Computed values

Formula; Case; Theory; Remark; Apparent activation energy (TS relative to the separated reactants) [eV]; Backward barrier from the adsorbed products [eV]
amorphous InGaZnO4 with a surface OH concentration of 6.9 per nm²; "reaction O-H* + Si2Cl6 → O-Si(SiCl3)Cl2* + HCl (first ligand exchange; SiCl3 = trichlorosilyl), 1.16 nm² cell"; rev-vdW-DF2//r2SCAN+rVV10; "r2SCAN+rVV10 missed its lab check on barriers; a barrierless path may exist; one patch of a glass that a learned potential made"; -0.81; 0.32